Q: What does HISS give for V_O+N near the a-Al2O3/SnO(001) interface (depth in SnO = 2.7 Å, relative to interface 1) (remark: one site in one model; shallow levels aren't counted)?
A: The charge state stable throughout the band gap of SnO is -1 e.